First-principles data

We ran r2SCAN on the (100) CuYSTe surface (P21/c, no. 14) (12.4 Å film) and found that its valence band maximum below the vacuum level is 4.40 eV. When InNi5 (Cmmm, no. 65) is calculated with PBEsol+DMFT, the highest long-lived on-site d-electron moment in the paramagnetic (PM) phase is 0.225 Bohr magnetons, the max. d-shell μ_inst is 1.019 Bohr magnetons and the mass enhancement factor is 1.988. When a neutral La vacancy in CaLaY2Ru (P4/mmm) (30-atom cell) is calculated with HSE06, the density of electronic states g(E) within roughly 0.4 eV on either side of the Fermi level is 0.732 states/eV per atom. When KAsSeO6 (P312, no. 149) is calculated with PBEsol (remark: without LO-TO splitting), the ω_max(Γ) is 720 cm-1. We ran PBEsol on Ga substituting for Hg in Mg3Cd2HgS6 (P3m1) (1 in 4) (remark: doubtful: the moment doesn't fit the electron count, so bands are partly filled on this k-mesh) and found that its computed widest band gap in the vicinity of the Fermi level is 1.150 eV and its computed occupied-unoccupied gap is 0.000 eV. We ran LDA on a neutral As-on-P antisite (site 2 of 3) in Ga6P5As (P2) (24-atom cell) and found that its computed widest band gap in the vicinity of the Fermi level is 1.346 eV and its computed occupied-unoccupied gap is 1.346 eV. When a neutral In vacancy (4-fold site) in Sr2Ag4In3Al (P-4m2) (30-atom cell, from the pure elements) is calculated with r2SCAN, the formation energy E_f is 1.17 eV. We ran SevenNet-0 (machine-learned potential) on a neutral Zr-site vacancy in Zr2Hf3Sc (P-62m, no. 189) (48-atom cell, from the pure elements) and found that its formation energy E_f is 1.59 eV. When Zn5S3Se2 (C2, no. 5) is calculated with optPBE-vdW, the average volume per atom is 21.8 Å3/atom. When Fe3MnHf4 (P4/mmm, no. 123) is calculated with PBEsol, the E_form is -0.30 eV/atom. When a P atom occupying a Bi lattice site (site 2 of 2) in BiPd3 (Pmma, no. 51) (1 in 8) is calculated with r²SCAN+D3(BJ), the substitutional energy is 0.46 eV. We ran r2SCAN on the (11-20) IrV2C surface (P63/mmc, no. 194) (4.2 Å film) and found that its E_surf is 3.27 J/m2. We ran r²SCAN+rVV10 on a Li atom occupying a Ni lattice site in CuAl2-type NiTa2 (I4/mcm, no. 140) (25% Li) and found that its density of electronic states g(E) within roughly 0.4 eV on either side of the Fermi level is 0.908 states/eV per atom. We ran HSE06+D3 on a two-dimensional crystal of MoWS2Se2 (C2/m, no. 12) (1 layer) and found that its average distance from each atom to its closest neighbor is 2.429 Å, its height difference Δz between the highest and lowest atoms is 3.215 Å, its lattice parameter a is 3.204 Å and its cell parameter along the b axis is 5.549 Å. When Mn substituting for Nb in rhombohedral KNbO3 (R3m) (1 in 7) is calculated with AM05 (remark: doubtful: it includes the strain energy of another functional's geometry), the substitutional energy is 6.12 eV. We ran r2SCAN on a neutral P-site vacancy (8-fold site) in Pd4Zr3P4 (Immm, no. 71) (33-atom cell, from the pure elements) and found that its formation energy E_f is 2.26 eV. We ran PBEsol on the (001) NiRh4 surface (Immm, no. 71) (13.2 Å film) and found that its work function φ is 4.91 eV. We ran HISS on the (010) PdBaCl4 surface (Pbcn, no. 60) (6.2 Å film) and found that its electron affinity (EA) is 3.70 eV. When neutral interstitial Ti in TiMg7H16 (Fm-3m, no. 225) (24-atom cell, from the pure elements) is calculated with rMS-RPBEl, the formation energy E_f is 1.29 eV. We ran HSE06 on the (110) AuZr surface (P4/mmm, no. 123) (10.7 Å film) and found that its density of electronic states g(E) within roughly 0.2 eV on either side of the Fermi level is 0.936 states/eV per atom. When the (001) Al4CrHf surface (Pmma, no. 51) (19.7 Å film) is calculated with HSE12 (remark: doubtful), the work function φ is 4.14 eV. We ran PET-OMAD-S (machine-learned potential) on a Ta atom occupying a Sc lattice site in Pd4Sc2LaMg (R-3m, no. 166) (1 in 8) and found that its substitutional energy is 1.80 eV. We ran HSE06 on an Ag atom occupying a Pd lattice site in delta-Al3Pd2 (8.33% Ag) and found that its density of electronic states g(E) within roughly 0.4 eV on either side of the Fermi level is 0.197 states/eV per atom. We ran LDA on neutral interstitial O in RuK2F6 (P-3m1, no. 164) (27-atom cell) and found that its density of electronic states g(E) within roughly 0.4 eV on either side of the Fermi level is 0.417 states/eV per atom, its spin polarization ratio near the Fermi energy is -61.56 %, its total spin magnetic moment of the cell is 5.162 Bohr magnetons and its largest atomic spin magnetic moment is 1.570 Bohr magnetons.